Simulation summary

[RPBE//rev-vdW-DF2] adsorbed Ru(acac)2(CO)2 → adsorbed Ru(CH3C(O)CHC(CH2)O)(acac)(CO)2 + adsorbed H on Ru(0001) pre-covered by CO at 5.7 nm⁻², 1.59 nm² cell, acac: acetylacetonate (remark: any barrier to entering the layer is left out): transition-state energy referenced to the vapour-phase reactant = 2.07 eV
[rev-vdW-DF2] CH3CH(CH3)OH* → CH3C(CH3)OH* + H* on Ir(111) with 2.5 Me-amd per nm², 1.61 nm² cell, Me-amd: N,N'-dimethylacetamidinate (remark: this method missed its lab check on clean surfaces' barriers; any barrier to entering the layer is left out): transition-state energy referenced to the vapour-phase reactant = 0.23 eV
[RPBE//rev-vdW-DF2] the reaction CH3CH2OH* → CH3CH2O* + H* on Mo(110) precovered with 5.3 I per nm², 1.12 nm² cell (remark: the layer rearranges into a higher form than its reference, and a lower one may exist; any barrier to entering the layer is left out): transition-state energy referenced to the vapour-phase reactant = 0.71 eV
[optB88-vdW//rev-vdW-DF2] reaction Rh(acac)(cod)* → Rh(acac)* + cod* on Rh(111) precovered with 11.4 Al per nm², 1.57 nm² cell, acac: acetylacetonate, cod: 1,5-cyclooctadiene (remark: the same calculation in rev-vdW-DF2 missed its lab check on clean surfaces' barriers; the layer has a lower arrangement that the search missed; the barrier may be far too high, as the path may not begin at the reactant's lowest pose; the saddle has no imaginary mode on a rigid slab; the surface itself rearranges; the search may have missed a lower arrangement of the layer): transition-state energy referenced to the vapour-phase reactant = -3.24 eV
[optB88-vdW//rev-vdW-DF2] the reaction AlH3(N(CH3)3)* → AlH3* + N(CH3)3* on Al/Sc-terminated Al3Sc(111) precovered with 3.4 N(CH3)2 per nm², 1.16 nm² cell (remark: the same calculation in rev-vdW-DF2 missed its lab check on clean surfaces' barriers; the layer rearranges into a higher form than its reference, and a lower one may exist; only an estimate, as no saddle converged): transition-state energy referenced to the vapour-phase reactant = -0.12 eV, difference in gas-referenced transition-state energy between the covered and clean surfaces (covered − clean) = 0.74 eV